## Sc4RhAg3 in P4/mmm
HSE06 results
calculated band gap: 0.00 eV

## WNi3 in P63/mmc, +3.6% biaxial strain in the (11-20) plane, other dimensions held
PBEsol results
calculated band gap: 0.00 eV